Computed values

VLiTe3O12 in P2, No. 3 was studied in PBE+U, where its formation energy equals -1.64 eV per atom.
Within MACE-MPA-0 (machine-learned potential), InAsO4 (indium arsenate) in P3121, No. 152 is found to have a formation energy of -1.50 eV per atom. As measured, InAsO4 (phase not stated) has a formation enthalpy of -233.8 kcal/mol (298 K).
Ba3Hg3As2P in P-6 was studied in r2SCAN (remark: doubtful: it includes the strain energy of another functional's geometry), where its formation energy equals -0.76 eV per atom.
Within r2SCAN+rVV10, PbSbS2Br in C2/m is found to have a formation energy of -0.69 eV per atom.